First-principles data

Zn₁₄Cd₇Mg₁₄GeSe₃₄ in Cm | HSEsol | theoretical E_g (with SOC): 1.38 eV | density: 4.61 g/cm3 | E_compound − E_competing phases: 56 meV per atom
HgBe₇Po₈ in C2 | DFT-HSE06 | theoretical E_g (with SOC): 0.90 eV
Pr₈V₄O₃₁As₄Se in P1 | DFT-HSE06 (remark: 4f levels left out) | theoretical E_g (with SOC): 3.48 eV
Ti15Sn4WO40 in P1 | r²SCANh | theoretical E_g (with SOC): 0.96 eV | density: 5.20 g/cm3 | E_compound − E_competing phases: 38 meV per atom
Cu2Hg2Be3SiTe8 in C2 | DFT-HSE06 | theoretical E_g (with SOC): 0.41 eV
Zn₁₆TiGe₇Si₈As₃₂ in P4̄ | r²SCANh | theoretical E_g (with SOC): 1.42 eV | density: 4.99 g/cm3 | E_compound − E_competing phases: 14 meV per atom
W₈PtO₂₃ in P1 | DFT-HSE06 | theoretical E_g (with SOC): 1.06 eV | density: 7.45 g/cm3 | E_compound − E_competing phases: 101 meV per atom
SnGa₄Mg₇Ag₄Se₁₆ in P1 | HSEsol | theoretical E_g (with SOC): 1.22 eV | density: 4.63 g/cm3 | E_compound − E_competing phases: 51 meV per atom
Ge₂₃RuN₃₂ in P4̄3m | r²SCANh | theoretical E_g (with SOC): 1.78 eV | density: 6.68 g/cm3 | E_compound − E_competing phases: 170 meV per atom
Sn₁₆Cd₇Mg₈GeP₃₂ in P4̄ | HSEsol | theoretical E_g (with SOC): 0.54 eV | density: 4.15 g/cm3 | E_compound − E_competing phases: 36 meV per atom
SnMg₃₁Te₂₄S₈ in Cmm2 | HSEsol | theoretical E_g (with SOC): 2.42 eV | density: 3.59 g/cm3 | E_compound − E_competing phases: 57 meV per atom
Ta₁₂Y₄O₃₅S in Pm | r²SCANh | theoretical E_g (with SOC): 3.03 eV | density: 8.00 g/cm3 | E_compound − E_competing phases: 30 meV per atom
(NH4)8(ClO4)(IO4)7 in P1 | HSE06+D3 | theoretical E_g (with SOC): 4.17 eV | density: 2.98 g/cm3 | E_compound − E_competing phases: 352 meV per atom
(H₃O)₈CuSn₄Cl₂₃·32H₂O in P1 | DFT-HSE06 | theoretical E_g (with SOC): 2.81 eV
Re₈AgTe₈Se₈Cl₃₁ in P1 | HSE06+D3 | theoretical E_g (with SOC): 2.27 eV | E_compound − E_competing phases: 20 meV per atom
Sn₄Ni₈Hf₇Sb₄ in I4̄m2 | DFT-HSE06 | theoretical E_g (with SOC): 0.64 eV
SnGa₁₆Cd₁₅O₁₆N₁₆ in P1 | DFT-HSE06 | theoretical E_g (with SOC): 1.25 eV | density: 6.55 g/cm3 | E_compound − E_competing phases: 130 meV per atom
(NH₄)₂InCl₅·H₂O in Pnma | DFT-HSE06 | theoretical E_g (with SOC): 4.84 eV
Mo₁₆Mg₈O₅₅Te in P1 | DFT-HSE06 | theoretical E_g (with SOC): 2.65 eV | E_compound − E_competing phases: 25 meV per atom
RuSn₁₆Ca₁₅O₄₈ in R3 | B3LYP | theoretical E_g (with SOC): 2.11 eV | density: 5.09 g/cm3 | E_compound − E_competing phases: 27 meV per atom
Cu₇K₄₀SbO₁₆Se₈ in Fmm2 | HSEsol | theoretical E_g (with SOC): 1.63 eV | density: 2.62 g/cm3 | E_compound − E_competing phases: 18 meV per atom
InMg₁₃Te₇Se₇ in R3 | HSEsol | theoretical E_g (with SOC): 1.56 eV | E_compound − E_competing phases: 66 meV per atom
Ta₇RhGd₈O₃₂ in C2 | DFT-HSE06 | theoretical E_g (with SOC): 1.99 eV
Hf₁₂Li₂₄AsN₂₃ in R3 | DFT-HSE06 | theoretical E_g (with SOC): 2.39 eV